Calculated properties

* a single Zr adatom on Mo(211): transition-state theory on RPBE with r²SCAN+rVV10's prefactor (remark: the same calculation in r2SCAN+rVV10 missed its lab check on barriers; the prefactor is assumed, and may be tenfold off) Γ_ex per path for adatom exchange with a surface atom at 25 °C 1.7e-11 s⁻¹, Γ_ex per path for adatom exchange with a surface atom at 100 °C 7.7e-07 s⁻¹, Γ_ex per path for adatom exchange with a surface atom at 250 °C 0.15 s⁻¹, Γ_ex per path for adatom exchange with a surface atom at 400 °C 130 s⁻¹
* O vacancy with 2 neighboring O replaced by 2 N, near the a-HfO2/a-SiO2 interface, 1.2 Å into the amorphous HfO2 from interface 1: HSE06 (remark: one site in one model; involves a charge at which two N have bonded as N2 or its anion; the defect moves or rebonds away from this site; an unsure charge correction; this method missed its lab check) (+6/+5) charge transition level above the a-HfO2 VBM 1.73 eV
* rutile SnO2 (space group P42/mnm), substitutional Al impurity at the Sn site, neutral, 1 unpaired electron: r2SCAN (remark: sensitive to a small gap between the defect's levels) Al–O bond-stretching force constant (4 nearest O neighbours) 3.2 eV/Å², Al–O stretching force constant for the 5th to 6th nearest O atoms 3.4 eV/Å²
* MgZnO2:In (space group Pmc2₁) with In substituting 12.5% of Mg, [In_Mg] = 2.6×10²¹ cm⁻³, ordered alloy, periodic array of neutral dopants, at the undoped r2SCAN lattice, no spin-orbit coupling: r2SCAN (remark: the same calculation in HSE06 missed its lab check) theoretical shift in bandgap energy from the undoped to the doped crystal (host-like band edges) -0.438 eV
* gaseous SbCl2(OiPr), name: dichloro(isopropoxo)antimony: CCSD(T)//ωB97X-D3(BJ) (remark: not checked against measurements) vertical IP 10.49 eV, adiabatic electron affinity (AEA) 1.41 eV, vertical electron detachment energy of the anion 3.26 eV
* Ru/Ir(111) (single Ru adatom, 0.25 ML Cl): PBEsol (remark: the same calculation in r2SCAN+rVV10 missed its lab check on metal adatoms; the adatom is metastable, as it's lower once it enters or rearranges the surface; the added element's arrangement is assumed) energy of adsorption from the free atom (negative for stable adsorption) -6.754 eV
* Pd ad-cluster of 2 atoms on a freestanding MoS2 sheet one layer thick, lacking one in 16 of its top S atoms, lowest form found, unreacted with the surface: r²SCAN+rVV10 (remark: this method missed its lab check; each separated part has a vacancy of its own; the flat form isn't level) island binding energy per atom with respect to well-separated adatoms (> 0 if bound) -0.93 eV, E_detach (one atom to an isolated adatom) -1.85 eV
* PtAl2 (space group Fm-3m), Au migration by the vacancy mechanism, on Al's site, paired with a vacancy of Al, rich limits set by the pure elements or spontaneous vacancies, ignoring other compounds: PBEsol on r²SCAN geometries (remark: the same calculation in r2SCAN missed its lab check; an upper bound; diffusion in real samples may be far faster) activation energy of diffusion with equilibrium vacancies, Pt-rich 2.02 eV, activation energy of diffusion with equilibrium vacancies, Al-rich 3.32 eV
* A-La2O3, substitutional Al impurity at the La site neighboring a substitutional Sr impurity at the La site, charge 0, spin 1/2, about C1 symmetry, nucleus: Al with 4 O at 1.79 to 1.81 Å, part of the defect, 3.36 Å from the atom with the most spin: r²SCAN on HSE06 geometries (remark: a lower, rearranged state exists) ²⁷Al quadrupolar coupling constant 6.09 MHz, spin-up minus spin-down electron count in the atom's Voronoi cell -0.002 electrons
* Pt diffusion along the Σ3 (111)[1-10] symmetric tilt grain boundary in fcc Cu: RPBE (remark: the same calculation in r2SCAN missed its lab check) segregation energy, E_seg, with respect to the most stable bulk site in Cu (negative for attraction) 0.01 eV
* amorphous InGaZnO_x (In/Ga/Zn molar ratio 3/2/1), O atom (bonded to 3 In and 1 Zn; 2.95 Å from the defect) at an O vacancy holding one H (charge -1; as H on metal; the missing O was bonded to 2 In, 1 Ga and 1 Zn; nearest metals Ga at 1.6 Å, In at 2.1 Å, In at 2.2 Å, Zn at 2.9 Å and Zn at 3.0 Å): HSE06 on r²SCAN geometries (remark: such values missed their lab check; a learned potential made the glass; it may ionize in a larger cell; metals trap two of the electrons, and in HSE06 such forms are almost never as stable as charge +1) ¹⁷O quadrupolar coupling constant C_Q 2.80 MHz
* oxidation of the Si-Si linkage in Si(SiH3)F2-SiH3 (a molecular model of silicon) in aqueous media with H2O2 as the oxidant, 4 further explicit waters, etchant at 1 mol/L, multistep oxidation: ωB97M-V/C-PCM//B3LYP-D4 (remark: this method missed its lab check) ΔG(separated reactants → reactant complex) at 25 °C 27.7 kJ/mol, activation free energy ΔG‡ from the isolated reactants to TS1 at 25 °C (H transfer with formation of the Si-O bond) 43.2 kJ/mol, G_rel of the intermediate (adduct, 25 °C, separated reactants as reference) 41.1 kJ/mol, ΔG(TS2) vs. separated reactants (Si–O formation, Si–Si and O–O scission, H transfer, 25 °C) 66.4 kJ/mol, relative Gibbs energy of the post-reaction complex (25 °C, separated reactants as zero) -523.0 kJ/mol
* the gas-phase protolysis Ti(CH3)Cl3 + H2O2 → Ti(OOH)Cl3 + CH4: PW6B95-D3(BJ)//ωB97X-D3(BJ) (remark: the same calculation in ωB97M-V missed its lab check on transition metals' reaction enthalpies) 298 K reaction enthalpy -166.5 kJ/mol
* antipolar Pbca phase of ZrO2 with La substituted on 6.25% of the cation sites and 1.56% of the O sites vacant for charge compensation, clamped to the polar phase's (001) plane at -2% biaxial strain, in its own lowest orientation, one quasi-random Zr30La2O63 cell: r²SCAN+rVV10 La effective coordination number 6.5, mean bond distance of La to its bonded neighbours 2.392 Å, Zr effective coordination number 6.7, mean bond distance of Zr to its bonded neighbours 2.147 Å, O effective coordination number 3.3, mean bond distance of O to its bonded neighbours 2.151 Å
* W(110) with no preadsorbed species, band of the Mo-O stretch of O bonded to Mo and W (one mode per cell) at the reacting site after the step MoOCl4 → MoOCl3* + Cl*, 1.1 nm² cell: r²SCAN+rVV10 (remark: such values missed their lab check in r2SCAN+rVV10; the product may have lower forms) harmonic frequency ω 468 1/cm
* shorted metal-ferroelectric-metal structure of Pca2_1 Hf0.5Zr0.5O2(001) with Ti-terminated TiN(111) as top and bottom electrodes, 8 cation planes thick, ordered alloy, rock-salt TiN strained to fit the film, abrupt single-domain model, polarization counted from cubic fluorite, with 1/2 O removed and 1/2 F added for each outermost cation at its top interface, polarized toward the top interface: r²SCAN+rVV10 (remark: not checked against measurements; the reference film became distorted at an interface; includes any change in the interface's reconstruction) energy change from the stoichiometric interface (relative to O2 and F2 at 0 K, uncorrected) 0.64 eV per O replaced
* a-In2O3, O atom (bonded to 4 In; 3.97 Å from the defect) at an O vacancy (charge +2; the missing O was bonded to 3 In; nearest metals In at 2.2 Å, In at 2.4 Å, In at 2.6 Å, In at 3.0 Å and In at 3.4 Å): HSE06 on r²SCAN geometries (remark: such values missed their lab check; a learned potential made the glass) ¹⁷O quadrupolar coupling constant C_Q 2.11 MHz
* Si(100)-(2×1), with one H on each dimer atom, band of the symmetric N-C stretch of CH3 bonded to N (mixed with the rock of CH3 bonded to N; one mode per cell) at the reacting site after the step Si-H* + Mo(NtBu)2(NMe2)2 → Si-Mo(NtBu)2(NMe2)* + HNMe2, 1.2 nm² cell: PBEsol (remark: the product may have lower forms) mean length of the bonds involved in the stretch 1.450 Å
* sinoite (Si2N2O), Co_i diffusion, path: the lowest for long-range travel along one line, charge +1: HSE06 (remark: a rival form or path lies close; not checked against measurements) ΔV_m (> 0 if the migration barrier rises under compression) 5.4 Å3
* amorphous Si3N4 (NH2: 4.3 nm⁻², NH: 4.3 nm⁻²), C atom (in C6H18HfN3; bonded to 3 H and N; one of 6 alike) of the adsorbed product of the step N-H* + Hf(NMe2)4 → N-Hf(NMe2)3* + HNMe2, coverage 0.86 per nm²: r²SCAN ΔSCF on r²SCAN+rVV10 geometries (remark: not checked against measurements; one small patch, and a learned potential made the glass; the surface is metastable, as it has a lower form; the product may have lower forms) C 1s CLS referenced to C bonded to 3 H and N in free Hf(NMe2)4, average of 8 like atoms -1.00 eV, initial-state C 1s chemical shift relative to C bonded to 3 H and N in gaseous Hf(NMe2)4, averaged over 8 such sites -0.16 eV, final-state effect on the carbon 1s binding-energy shift relative to carbon bonded to 3 H and N in gas-phase Hf(NMe2)4, averaged over 8 such sites -0.84 eV
* gas-phase abstraction from RhH(PF3)4 by NH2 to form Rh(PF3)4 and NH3: collision theory for hard spheres 5 Å across (remark: not checked against measurements; no saddle was found, and the real rate may be far lower) log10 rate constant (upper bound, cm3 molecule-1 s-1, 100 °C, high-P limit) -9.3, log10 rate constant (upper bound, cm3 molecule-1 s-1, 200 °C, high-P limit) -9.2, log10 rate constant (upper bound, cm3 molecule-1 s-1, 300 °C, high-P limit) -9.2, log10 rate constant (upper bound, cm3 molecule-1 s-1, 400 °C, high-P limit) -9.1
* monoclinic HfO2, substitutional Sr impurity at the Hf site neighboring an O vacancy defect, charge +1, spin 1/2, on the O site with 3 Hf at a mean 2.08 Å, about C1 symmetry, nucleus: Hf with 7 O at 2.06 to 2.24 Å, 3.54 Å from the atom with the most spin: DD-PBE0 on HSE06 geometries (remark: this charge is never the stable one; the isotropic part lacks core polarization) ¹⁷⁷Hf isotropic hyperfine parameter a_iso -6.38 MHz, axial part (A∥ − A_iso)/2 of the ¹⁷⁷Hf hyperfine tensor -0.17 MHz
* α-cristobalite SiO2(101) slab bearing 4.9 single silanols (≡Si-OH) per square nanometer of surface, band of the Hf-O stretch of OH bonded to Hf (one mode per cell) at the reacting site after the step Hf-O-H* + ZnEt2 → Hf-O-ZnEt* + C2H6 (earlier: HfCl4 binds at O-H and loses Cl as HCl, then H2O replaces the grafted group's Cl with OH, releasing HCl (three times)), 1.6 nm² cell: r²SCAN+rVV10 (remark: such values missed their lab check in r2SCAN+rVV10; the product may have lower forms; less sure, as it couples to atoms that were held) harmonic frequency ω 614 1/cm, harmonic freq. (deuterated, H → D) 603 1/cm
* an O vacancy near the interface of amorphous La2O3 on amorphous HfO2, 4.1 Å into the amorphous HfO2 from interface 2, at a site bonded to 3 Hf: HSE06 (remark: one site in one model; a metastable level; the glass itself may hold the carrier; this method missed its lab check) (-1/-2) charge transition level above the a-HfO2 VBM 4.91 eV, conduction band minimum of amorphous HfO2 minus the (-1/-2) charge transition level 0.64 eV
* amorphous InGaZnO4 surface with OH at an areal density of 6.9 nm⁻², C atom (in C4H13N2OTi; bonded to 3 H and N; one of 4 alike) of the adsorbed product of the step O-Ti(NMe2)3* + H2O → O-Ti(NMe2)2(OH)* + HNMe2 (earlier: Ti(NMe2)4 binds at O-H and loses NMe2 as HNMe2), coverage 0.86 per nm²: r²SCAN on r²SCAN+rVV10 geometries (remark: one small patch, and a learned potential made the glass; the surface is metastable, as it has a lower form; the product may have lower forms) ground-state QTAIM charge of C 0.36 e, atoms-in-molecules (AIM) charge on C with the core vacancy present and its charge counted -0.74 e, Bader electrons gained by the adsorbate upon core-hole creation (overestimates the charge transfer) 0.20, range of initial-state C 1s core-level shifts among like atoms (max − min) 0.22 eV
* zinc-blende GaP (space group F-43m), N on P's site next to interstitial H, charge 0, spin 1/2, about C3v symmetry, nucleus: P with 4 Ga at 2.36 Å, 9.97 Å from the atom with the most spin, mean of 3 alike: DD-PBE0 on HSE06 geometries (remark: the isotropic part lacks core polarization) isotropic component of the phosphorus-31 hyperfine tensor 6.51 MHz, dipolar ³¹P hyperfine coupling T (A∥ = A_iso + 2T) 0.17 MHz
* HfB2 (space group P6/mmm), platinum impurity atoms dissolved, rich limits set by the pure elements or spontaneous vacancies, ignoring other compounds: PBEsol on r²SCAN geometries (remark: the same calculation in r2SCAN missed its lab check; may not be converged with the cell's size; this route is in doubt) equilibrium E_a for Hf-vacancy-assisted diffusion from the ground-state site, Hf-rich 12.90 eV, Q (V_Hf mechanism, equilibrium, B-rich, from the most stable site) 6.41 eV
* InSb (F-43m) with Se on 3.12% of the Sb sites (4.5×10²⁰ cm⁻³), periodic array of neutral dopants, at the undoped r2SCAN+rVV10 lattice, no spin-orbit coupling: TASK on r²SCAN geometries (remark: the same calculation in HSE06 missed its lab check; the Fermi level is uncertain; the sampled k-points may miss some valleys) Fermi level position with respect to the valence band edge (E_F − E_v) 1.363 eV, blue shift of the absorption edge 1.055 eV
* elementary step *Si3H8 → *SiH3SiHSiH3 + *H on tetragonal-phase MoSi2(110) with mixed Mo/Si termination: r²SCAN+rVV10//rev-vdW-DF2 (remark: the same calculation in rev-vdW-DF2 missed its lab check; an adsorbate has partly split; it probably has a faster way to split) activation energy from the adsorbed reactant 0.23 eV
* SiH4 adsorbed on Si-terminated PtSi(011) (axes b < a < c) precovered with 4.4 PF3 per nm², 1.58 nm² cell: rev-vdW-DF2 (remark: this method missed its lab check on clean surfaces; the layer rearranges into a lower form than its reference; the search may have missed a lower arrangement of the layer) E_ad (negative = bound) -0.23 eV, adsorption energy penalty vs. the clean surface (positive = weaker binding) -0.01 eV
* gas-phase ligand exchange PtH2(CH3)Cp + AlH3 → PtH3Cp + AlH2(CH3): PBE0-D3(BJ)//ωB97X-D3(BJ) (remark: not checked against measurements) 298 K reaction enthalpy -71.8 kJ/mol
* amorphous InGaZnO_x (In/Ga/Zn molar ratio 4/2/3), O vacancy (charge 0): r2SCAN (remark: not checked against measurements; a learned potential made the glass; with the core hole its sign may differ; some sites may ionize in a larger cell; some sites include a lasting rearrangement of the glass) average over 23 defect sites of the mean initial-state O 1s core-level binding-energy shift of O atoms within 4 Å of the defect, relative to the same atoms without the defect 0.03 eV, lowest of 23 per-site averages of the initial-state O 1s XPS binding energy shift for oxygen within 4 Å of the defect, with respect to the same atoms in its absence -0.17 eV, ΔBE(O 1s) (initial state, with defect minus without for the same atoms, mean over O at r ≤ 4 Å from the defect, max over 23 sites) 0.20 eV, 1σ scatter in the initial-state O 1s XPS binding-energy shift among 23 sites, each averaged over the O within 4 Å of the defect, relative to the same atoms without it 0.08 eV